## a Mo vacancy near the interface of amorphous HfO2 on monolayer MoS2, 3.0 Å into the monolayer MoS2 from interface 1, at a site bonded to 6 S
TASK results
remark: one site in one model; includes a wider rearrangement of the stack; the carrier is trapped on other atoms nearby; not converged with the cell's size; the same calculation in HSE06 missed its lab check
trap energy above the valence band of 1L MoS2, +4/+3 transition: 0.16 eV
trap energy above the valence band of 1L MoS2, +3/+2 transition: 0.69 eV
trap energy above the valence band of 1L MoS2, +2/+1 transition: 0.90 eV
trap energy above the valence band of 1L MoS2, +1/0 transition: 1.32 eV
trap energy above the valence band of 1L MoS2, 0/-2 transition: 1.35 eV

## unfunctionalized TiN(100), ordered monolayer of the alcohol C12H26O (R-OH → RO* + ½ H2, R = dodecyl), 4.48 molecules per nm², 2 per cell
rev-vdW-DF2 results
remark: this kind of calculation missed its lab check; such changes were mostly too negative
work function difference (coated minus uncoated): 0.09 eV

## hydroxylated β-phase Ga2O3(010) surface, with terminal and bridging OH densities of 5.8 and 5.8 nm⁻², reaction O-H* + SiH2Cl2 → O-SiH2Cl* + HCl (first ligand exchange), 1.37 nm² cell
rev-vdW-DF2//r2SCAN+rVV10 results
remark: not checked against measurements; includes a rearrangement of the surface; other bonds change too
initial-state adsorption energy ΔE_ads (negative if energetically favourable): -0.79 eV

## Zr in place of one Cu atom 1.8 Å below the Cu(100) surface
BEEF-vdW on rescaled rev-vdW-DF2 geometries results
remark: the same calculation in rev-vdW-DF2 missed its lab check on pure metals
ΔE_sub (Zr from Zr(s), Cu to Cu(s)): 0.21 eV
segregation energy E_seg with respect to the same type of site at a depth of 5.4 Å (negative if this site is favoured): -0.11 eV

## amorphous InGaZnO4, reaction Ga-O + H2O → Ga-OH + H-O of one molecule with one Ga-O bond, at one 1.84 Å bond picked as typical, with the attacked Ga bonded to 4 O, and the leaving O to 2 Ga and 1 Zn at angles of 115° and 122° to the bond, at the transition state
r2SCAN+rVV10 results
remark: a learned potential made the glass; other bonds change too; the attacked bond doesn't fully break; a higher saddle may lie on the way
atoms-in-molecules (AIM) charge on the Ga undergoing attack: 1.92 e
Bader effective charge of the departing O atom: -1.30 e
AIM charge on the oxygen atom from the reactant molecule: -1.30 e
net atomic charge of the transferred H from Bader analysis: 0.61 e

## monoclinic hafnium oxide (P21/c), Ba replacing Hf adjacent to S replacing O, in its lowest form at each charge
HSE results
remark: not checked against measurements
hydrostatic strain-induced shift in formation energy for charge state q = 0 at ΔV/V = -1.5%: 380 meV
hydrostatic strain-induced shift in formation energy for charge state q = 0 at ΔV/V = +1.5%: -403 meV
formation enthalpy change of the defect in charge state 0 with -2% equibiaxial strain in the (001) plane: 971 meV
formation enthalpy change of the defect in charge state 0 with +2% equibiaxial strain in the (001) plane: -964 meV
formation energy change ΔE_form of the defect in charge state 0 (uniaxial stress ∥ [100], -1% strain): 147 meV
formation energy change ΔE_form of the defect in charge state 0 (uniaxial stress ∥ [100], +1% strain): -163 meV

## aluminum nitride (AlN), Ni replacing Al, charge +1, spin 1, about C3v symmetry, nucleus: N with 1 Ni at 1.89 Å and 3 Al at 1.90 to 1.94 Å, 1.89 Å from the atom with the most spin, mean of 3 alike
HSE results
remark: may be spin-contaminated
p-orbital spin population in the atom's PAW sphere: 0.130 electrons

## amorphous In-Zn-O with In:Zn = 1:2, O atom (bonded to 2 In and 2 Zn; 3.82 Å from the defect) at interstitial H (charge -1; as a hydroxyl; nearest metals Zn at 2.4 Å, Zn at 2.4 Å, Zn at 2.4 Å, Zn at 2.4 Å and In at 2.5 Å)
HSE06 on r2SCAN geometries results
remark: such values missed their lab check; a learned potential made the glass; it may ionize in a larger cell; metals trap two of the electrons, and in HSE06 such forms are almost never as stable as charge +1
¹⁷O C_Q: -2.41 MHz

## amorphous In-Ga-O with In:Ga = 1:2, In atom (neighbours O at 2.03, 2.14, 2.16, 2.16, 2.20 and 2.34 Å; nearest metal Ga at 2.99 Å; 3.33 Å from the defect) at interstitial H (charge +1; as a hydroxyl; nearest metals Ga at 2.6 Å, Ga at 2.6 Å, Ga at 2.7 Å, Ga at 3.1 Å and In at 3.3 Å)
LAK ΔSCF on r2SCAN geometries results
remark: not checked against measurements; a learned potential made the glass; includes a lasting rearrangement of the glass; without the cell's charged background, about 0.2 eV higher per unit of positive charge
In 3d chemical shift in binding energy, referenced to the average of all In sites in the defect-free film: -0.22 eV

## amorphous In-Ga-Zn oxide (In:Ga:Zn = 1:3:2), Ga atom (bonded to 4 O; 3.57 Å from the defect) at an O vacancy with one H 2.5 Å away (charge -1; as H on metal; the missing O was bonded to 2 In, 1 Ga and 1 Zn; the metals nearest to the vacant site are In at 1.8 Å, In at 1.9 Å, Ga at 2.3 Å, Zn at 2.5 Å and Zn at 3.7 Å)
r²SCAN results
remark: such values missed their lab check; a learned potential made the glass; metals trap two of the electrons, and in HSE06 such forms are almost never as stable as charge +1
C_Q(⁷¹Ga): -9.8 MHz
electric field gradient asymmetry parameter: 0.89

## gallium nitride (GaN), Mn replacing Ga adjacent to Sc replacing Ga, charge +1, spin 3/2, about Cs symmetry, nucleus: Sc with 4 N at 2.04 to 2.12 Å, part of the defect, 3.16 Å from the atom with the most spin
r2SCAN on HSE06 geometries results
remark: not checked against measurements; the sign means little, as η is near 1
nuclear quadrupole coupling constant of ⁴⁵Sc: 5.94 MHz

## bare, unpassivated amorphous Al2O3, Cl atom (in Cl3Zr; bonded to Zr; one of 2 alike) of reacted ZrCl4 (split into Cl3Zr (on Al and O) and Cl (on Al)), coverage 0.90 per nm²
r2SCAN+rVV10 results
remark: one small patch, and a learned potential made the glass; other products may be lower
bond distance R(Cl–Zr): 2.36 angstrom
z coordinate relative to the highest non-hydrogen atom of the slab without adsorbate: 1.7 angstrom

## unfunctionalized NiAl(110), ordered monolayer of the phosphonic acid C4H11O3P (R-PO(OH)2 → RPO3* + H2, R = butyl), 4.33 molecules per nm², 1 per cell
rev-vdW-DF2 results
remark: not checked against measurements
reaction energy per molecule relative to the uncoated surface and gas-phase molecules (negative = favorable): -2.43 eV
SAM formation energy per area vs the unfunctionalized surface and gas-phase precursor (favorable when negative): -10.5 eV/nm²
work function of the bare surface: 4.97 eV

## dissociation of adsorbed BH3 into adsorbed BH2 and H on Br-precovered Mo(321) (7.2 Br atoms per nm²), 1.11 nm² cell
optB88-vdW//rev-vdW-DF2 results
remark: not checked against measurements
reaction energy with each species adsorbed separately: -0.47 eV

## breakup of surface-bound HCOOH into adsorbed HCO and OH fragments on the (111) face of iridium already carrying 7.8 CO per square nanometer, 1.03 nm² cell
rev-vdW-DF2 results
remark: not checked against measurements; the layer rearranges into a higher form than its reference, and a lower one may exist
reaction energy with each species adsorbed separately: 0.46 eV

## As_Si defect near the interface of a HfO2/SiO2 stack on Si-strained Si0.75Ge0.25(001), 3.1 Å into the Si0.75Ge0.25 from interface 1, the upper (001) face of Si0.75Ge0.25 against SiO2
HSE results
remark: one site in one model; shallow levels aren't counted
q (E_VBM ≤ EF ≤ E_CBM, Si0.75Ge0.25): 1 e

## anatase (titanium dioxide), Co replacing Ti, charge -1, spin 2, about Cs symmetry, nucleus: Ti with 6 O at 1.92 to 1.99 Å, 3.7 Å from the atom with the most spin
HSE results
remark: not checked against measurements
⁴⁷Ti QCC: -3.22 MHz
asymmetry parameter η: 0.82

## thermal (non-plasma) ALD of MoSi2 on Si-terminated h-MoSi2(10-11) using MoI4, SiHCl3 and H2 in sequence, doses: 10 Pa for 2 s then 100 Pa for 10 s then 100 Pa for 10 s, with 5 s purges
a mean-field microkinetic model on RPBE//rev-vdW-DF2 (worse than guessing on published processes) results
remark: this model missed its lab check; growth from the precursor alone may be false; saturation is unsure, as dense layers rebuild the surface; unlimited, CVD-like growth from an endless supply of gas, off the film's composition
net Mo GPC at 200 °C: 0.61 atoms/nm²
net Si GPC at 200 °C: 0.00 atoms/nm²
net Mo GPC at 300 °C: 23 atoms/nm²
net Si GPC at 300 °C: 0.00 atoms/nm²
net Mo GPC at 400 °C: 340 atoms/nm²
net Si GPC at 400 °C: 0.00 atoms/nm²

## Ru(hfac)(ads) + H(ads) → Ru(ads) + Hhfac(ads) on Ru(0001), Hhfac: hexafluoroacetylacetone (enol), hfac: hexafluoroacetylacetonate
rev-vdW-DF2 results
remark: this method missed its lab check; the barrier may be far too high, as the path may not begin at the reactant's lowest pose; an earlier saddle may be higher
Ea relative to separately adsorbed reactants: 1.42 eV

## amorphous Sc2O3, one Kr atom, at one cell's bottleneck, in a ring of 4 Sc and 4 O atoms, centred 1.62 Å from the nearest atom of the undisturbed glass, closest contact Kr to O 2.41 Å
r2SCAN+rVV10 results
remark: not checked against measurements; a learned potential made the glass; bonds of the glass change; a lower path may be missing
gas permeation barrier, taken as the maximum insertion energy along the easiest path through the glass with respect to the free gas: 6.03 eV
diffusion energy barrier ΔE_diff (top of the easiest pathway through the glass, with the lowest-energy site as zero): 3.07 eV
change in the permeation barrier due to zero-point motion: 0.03 eV

## unfunctionalized RuAl(110), ordered monolayer of the phosphonic acid C6H7O3P (R-PO(OH)2 → RPO3H* + ½ H2, R = phenyl), 3.19 molecules per nm², 2 per cell
optB88-vdW on rev-vdW-DF2 geometries results
remark: not checked against measurements; r2SCAN+rVV10's magnetism here may be an artefact; a ring has leant over, and binds through its carbons
reaction energy per molecule relative to the uncoated surface and gas-phase molecules (negative = favorable): -2.50 eV

## vacant Ga site near the interface of pseudomorphic In0.5Ga0.5As on InP(001), 5.2 Å into the In0.5Ga0.5As from interface 1, at a site bonded to 4 As, Fermi level at the VBM of In0.5Ga0.5As, against α-Ga
HSE results
remark: one site in one model; the defect moves or rebonds away from this site; a hybrid's energy for a metal is a doubtful reference; not checked against measurements
defect formation energy in charge state +3: 3.01 eV
defect formation energy in charge state +2: 3.17 eV
defect formation energy in charge state 0: 3.59 eV

## clean diamond(001)-2×1, neutral P atom on C's site, 1.01 nm² cell
rev-vdW-DF2//r2SCAN+rVV10 results
remark: r2SCAN+rVV10 missed its lab check; a carrier lies partly on the slab's underside; a structure isn't fully relaxed; its electronic state is in doubt; the reference's carrier lies at the surface, so it depends on that one's depth
second-layer (first subsurface layer) segregation energy, referenced to the ninth layer, negative if favourable: -3.03 eV

## the first transition state in the aqueous cleavage of the Si-N bond of Si(NH2)2(OH)-NHSiH3 (a cluster model of silicon nitride) by HF2⁻, 1 further explicit water, etchant at 1 mol/L, associative path; at this point: Si-F forms
B3LYP-D4/C-PCM results
Si–N distance to the leaving group: 1.727 angstrom
modulus of the imaginary frequency ωi: 152 cm^-1
d(Si–F) of the forming bond: 2.395 angstrom
forming bond–leaving group bond angle: 174 degrees

## monoclinic zirconia, Ru replacing Zr, charge 0, spin 1, about C1 symmetry, nucleus: O with 1 Ru at 2.02 Å and 2 Zr at 2.12 to 2.18 Å, 2.02 Å from the atom with the most spin
r2SCAN on HSE06 geometries results
e²qQ/h for ¹⁷O: -4.68 MHz
Voronoi spin population of the atom: 0.063 electrons

## gaseous AlMe(SH), name: methyl(sulfanyl)aluminium
binary-encounter-Bethe (BEB) theory on G0W0 levels//ωB97X-D3(BJ) results
remark: not checked against measurements
kiz (Maxwellian, Te = 2 eV): 6.8e-16 m³/s
kiz (Maxwellian, Te = 3 eV): 4.2e-15 m³/s
kiz (Maxwellian, Te = 5 eV): 2.2e-14 m³/s
kiz (Maxwellian, Te = 10 eV): 9.7e-14 m³/s

## reaction SiH3N(CH3)2* → N(CH3)2* + SiH3* on Si-terminated Mo3Si(110) precovered with 3.7 N(CH3)2 per nm², 1.35 nm² cell
rev-vdW-DF2 results
remark: this method missed its lab check on clean surfaces' barriers; the layer rearranges into a higher form than its reference, and a lower one may exist; the search may have missed a lower arrangement of the layer; any barrier to entering the layer is left out
transition-state energy relative to the gas-phase reactant: 0.09 eV

## the reaction SiH3N(CH3)2* → N(CH3)2* + SiH3* on Si-terminated C54-TiSi2(111) precovered with 3.7 N(CH3)2 per nm², 1.36 nm² cell
RPBE//rev-vdW-DF2 results
remark: the layer rearranges into a higher form than its reference, and a lower one may exist; the barrier may be far too high, as the top wasn't joined to the reactant; no saddle, as the path falls straight to the products
apparent barrier along the proposed path, referenced to the gas-phase reactant: 2.15 eV

## SiH3Cl(ads) → SiH2Cl(ads) + H(ads) on Me-amd-precovered (1.9 nm⁻²) Ni/Si-terminated NiSi(111), 1.54 nm² cell, Me-amd: N,N'-dimethylacetamidinate
RPBE//rev-vdW-DF2 results
remark: the layer rearranges into a higher form than its reference, and a lower one may exist; the search may have missed a lower arrangement of the layer; the barrier may be too low, as DFT didn't follow the whole path; getting through the layer probably has a higher barrier
activation energy of the reverse reaction from the separately adsorbed products: 1.45 eV
transition-state energy relative to the gas-phase reactant: 0.12 eV

## Si2H6 on the clean bixbyite In2O3(111) surface, coverage 0.56 per nm², reacted: split into 2 × SiH3 (on O), 1 Si-Si bond opened
rev-vdW-DF2//r2SCAN+rVV10 results
remark: not checked against measurements; electrons probably enter the slab's conduction band, so it's sensitive to the cell and method; other products may be lower
adsorption energy of the reacted state relative to the gas-phase molecule (negative if exothermic): -3.85 eV

## amorphous Ga-Zn-O with Ga:Zn = 2:1, Zn atom (bonded to 4 O at 1.95 to 2.09 Å), defect-free, quenched sample 7
r2SCAN with semicore states results
remark: such values missed their lab check; a learned potential made the glass
⁶⁷Zn quadrupolar coupling constant C_Q: 35.2 MHz

## nitrogen vacancy near the Si3N4/GaN(1-100) interface, 2.5 Å into the amorphous Si3N4 from interface 2, at a site bonded to 3 Si
HISS results
remark: one site in one model; not converged with the cell's size; the same calculation in HSE06 missed its lab check
spacing of the (q/q−1) and (q+1/q) charge transition levels, U_eff = ε(q/q−1) − ε(q+1/q), at q = +2: -0.95 eV